r2SCAN+rVV10 run on antipolar Pbca phase of Hf₀.₅Zr₀.₅O₂ with 12.5% cation-site Ta and 6.25% anion-site N substitution, stress-free, one quasi-random Hf14Zr14Ta4O60N4 cell finished: Bader charge of Ta (average) = 2.94 e, Bader charge of Hf (average) = 2.72 e, Bader charge of Zr (average) = 2.67 e, Bader charge of N (average) = -1.63 e, Bader charge of O (average) = -1.35 e